Simulation summary

Calculations on the reaction Si-N + HBr → Si-Br + H-N of one molecule with one Si-N bond in hydrogenated amorphous silicon carbon nitride (SiCN:H) with 39 at.% H (model composition Si₃₆N₂₂C₂₈H₅₄) (at one 1.77 Å bond picked for a low transition state, with the attacked Si bonded to 1 H, 1 N and 2 C, and the leaving N to 1 H and 2 Si at angles of 114° and 121° to the bond, with the molecule beside it, before it reacts) with r²SCAN+rVV10 (remark: the glass is a bond-switching model) yield a distance between the attacked Si and the leaving N of 1.77 angstrom, a d(Si–Br) between the attacked atom and the Br from the molecule of 4.49 angstrom, an interatomic distance between the reacting molecule's Br and the migrating H of 1.43 angstrom and a distance d(N–H) between the leaving and transferred atoms of 5.58 angstrom.
Calculations on the reaction Si-N + H2 → Si-H + H-N of one molecule with one Si-N bond in a-SiOCN containing 11 at.% H (Si₄₀O₄₀N₁₈C₁₀H₁₄ cell) (at one 1.73 Å bond picked for a low transition state, with the attacked Si bonded to 2 O, 1 N and 1 C, and the leaving N to 3 Si at angles of 107° and 135° to the bond, with the molecule beside it, before it reacts) with r²SCAN+rVV10 (remark: the glass is a bond-switching model) yield a distance between the attacked Si and the leaving N of 1.73 angstrom, a d(Si–H) between the attacked atom and the attacking atom from the molecule of 3.93 angstrom, a H–H separation between the attacking and transferring atoms of the molecule of 0.75 angstrom and a distance d(N–H) between the leaving and transferred atoms of 3.92 angstrom.